Computed values

| Crystal | Space group | Functional | net magnetization [μB/atom] |
|---|---|---|---|
| La4NiGe3 | Pmm2 | r²SCAN | 0.00 |